Calculated properties

Calculations on the Re–N complex (Re_Mo–N_S) in molybdenite (MoS2) (No. 194) (2H, expt. lattice, 0 charge state) with DFT (r2SCAN) (remark: such values missed their lab check, which had only other elements) yield an initial-state Mo 3d binding-energy shift from the perfect crystal (mean over 2 atoms 2.3 Å from the defect's centre) of 0.08 eV, an initial-state S 2p binding-energy shift from the perfect crystal (one atom 2.4 Å from the defect's centre) of 0.17 eV, an initial-state S 2p binding-energy shift from the perfect crystal (mean over 2 atoms 2.6 Å from the defect's centre) of 0.21 eV, an initial-state S 2p binding-energy shift from the perfect crystal (mean over 2 atoms 3.2 Å from the defect's centre) of 0.28 eV, an initial-state Mo 3d binding-energy shift from the perfect crystal (mean over 2 atoms 3.3 Å from the defect's centre) of 0.10 eV and an initial-state S 2p binding-energy shift from the perfect crystal (mean over 2 atoms 3.4 Å from the defect's centre) of -0.08 eV.